Computed values

formula & space group & system & theory & remark & result \\
\hline
YZr$_5$Al$_4$ & P4/mmm & - & LDA & doubtful: it includes the strain energy of another functional's geometry & formation energy per atom -0.3 eV atom⁻¹ \\
SrCuO$_6$I & P312 & - & GGA-PBEsol & - & Voigt–Reuss–Hill shear modulus 43.85 GPa; Young's modulus (Voigt–Reuss–Hill average) 113.8 GPa; elastic stiffness coefficient c$_{11}$ 188.8 GPa; elastic stiffness coefficient c$_{12}$ 85.17 GPa; elastic stiffness coefficient c$_{13}$ 54.81 GPa; elastic stiffness coefficient c$_{33}$ 114.0 GPa \\
ZrNbW$_2$C$_2$ & Pm & - & LDA & doubtful: it includes the strain energy of another functional's geometry & formation energy per atom -0.4 eV atom⁻¹ \\
SrSnS2 & P4/mmm & on the lattice of CaSnS2 & optB88-vdW & without LO-TO splitting & highest-frequency Γ mode without LO–TO splitting 273 1/cm \\
Sc$_2$Ru$_3$Ir & R$\bar{3}$m & keeping the Sc$_2$Fe$_3$Ir lattice & LDA & - & density of states N(E) averaged over approximately E$_F$ ± 0.2 eV 0.743 states/eV per atom \\
ordered BeCd$_{0.5}$Zn$_{0.5}$Se$_2$ & R3m & - & MS-PBEl & - & mean atomic volume 22 Å³/atom \\
α-titanium & P6$_3$/mmc & (10$\bar{1}$0) biaxial strain, ε = -2.4% & GFN1-xTB (tight binding) & - & lowest zone-center optical phonon frequency (negative if imaginary) 155.8 1/cm \\
ordered Mg$_{0.5}$Cd$_{0.5}$S & R3m & +1% [0001] uniaxial strain & r²SCAN & - & lowest zone-center optical phonon frequency (negative if imaginary) 60.78 1/cm; mean κ$_{lat}$ (T = 300 K) 13.24 W/m-K; lattice thermal conductivity perpendicular to the c axis at 300 K 14.97 W/m-K; phonon thermal conductivity along the c-axis at 300 K 9.790 W/m-K; mean κ$_{lat}$ of the monoisotopic crystal at T = 300 K 13.79 W/m-K \\
ordered Cd$_{0.75}$Hg$_{0.25}$S$_{0.5}$Te$_{0.5}$ & P3m1 & -1% [0001] uniaxial strain & LDA & - & ΔE vs. the undeformed cell 0.569 meV per atom; uniaxial stress (tension positive) -0.625 GPa \\
MgCd$_2$S$_2$Se & Imm2 & - & PBEsol+D3(BJ) & - & formation energy per atom -0.8 eV atom⁻¹ \\
LaAgCdSb$_2$ & P3m1 & at a pressure of 1 GPa & HSE & without LO-TO splitting & highest-frequency Γ mode without LO–TO splitting 145 1/cm \\
MgAg$_2$SbS$_4$ & I$\bar{4}$2m & - & HSE & - & density of states N(E) averaged over approximately E$_F$ ± 0.2 eV 0.335 states/eV per atom \\